DFT results

HSE06+D3 run on C6H7FO3 in #1 finished: calculated minimum vertical band gap = 6.858 eV
HSE06+D3 run on CSe2 in #64 finished: calculated minimum vertical band gap = 3.282 eV, directional harmonic mean hole mass ⟨1/mh*⟩⁻¹ = 1.030 m_e
DFT-LDA run on C5H6N2O5 in #2, (001)-plane biaxial strain: +2.4%, cell clamped out of plane finished: calculated minimum vertical band gap = 2.661 eV
MS1 run on LaHfSbO6 in #149 finished: calculated minimum vertical band gap = 3.956 eV